Calculated properties

| Compound | Symmetry | System | Functional | Result |
|---|---|---|---|---|
| ErPdAl | #62 | - | r2SCAN | energy of formation -0.95 eV/atom |
| MgNi4O6 | #63 | - | r2SCAN | largest atomic moment 1.59 μB; magnetisation 0.00 T; size of the spin polarisation at Fermi level 0.00 %; lead of parallel spins over the best other order -42 meV per magnetic atom |
| A15 Mo3Os | - | - | PBEsol | net moment 0.00 μB/atom |
| GeSi3Te4 | #221 | - | r2SCAN+rVV10 | density 5.64 g/cm³; energy above competing phases 272 meV/atom; cohesive energy 3.37 eV/atom; states at Fermi level 0.12 per eV per atom |
| Ba(SCN)2 | C2/c | - | HSE06 | calculated least direct gap 5.17 eV; calculated band gap with spin-orbit coupling 5.13 eV; density 2.68 g/cm³; energy above competing phases 186 meV/atom |
| Ta3AlC | Cmcm | interstitial C | r2SCAN | binding energy of one added C atom -0.35 eV; volume that one added C atom takes up 8.2 Å³; change of the cell's net moment with one C atom added 0.00 μB |
| YAlSe3 | #14 | - | r2SCAN+rVV10 | energy of formation -1.56 eV/atom |
| BaSm2Te4 | #62 | - | r2SCAN+rVV10 | bulk modulus 41 GPa |
| BeCdGe2P4 | #82 | - | r2SCANh | energy of formation -0.22 eV/atom |
| AsS2 | #5 | - | r2SCAN | net moment 0.00 μB/atom |
| V8Cr | #139 | - | r2SCAN | largest atomic moment 0.82 μB; magnetisation 0.00 T; size of the spin polarisation at Fermi level 0.00 %; lead of parallel spins over the best other order -9 meV per magnetic atom |
| hcp cobalt metal | #194 | - | r2SCAN | mean energy of a set of vacancies 1.98 eV |